Calculated properties

According to rev-vdW-DF2, the step Mo(CH$_{2}$CHCHCH$_{2}$)* + O* ⟶ CH$_{2}$CHCH(CH$_{2}$)O* + Mo* on the Mo(110) slab (remark: this method missed its lab check; the path may rise further; a much lower path may exist; only an estimate, as no saddle converged) has a reaction barrier referenced to the separately adsorbed reactants of 2.96 eV.
At the HSE06 level, carbon replacing silicon paired with the hydrogen interstitial in β-trisilicon tetranitride (net magnetization 1 μB (q = -2), 0 μB (q = -3), metastable geometry for q = -3) (remark: it has rearranged away from the named sites; one charge is never the lowest (negative U); such energies were too low in their lab check) shows a vertical photoionisation energy for electron release from charge state -3 of 3.27 eV and a classical (Franck-Condon) emission energy for radiative hole capture at charge -3 of 2.50 eV.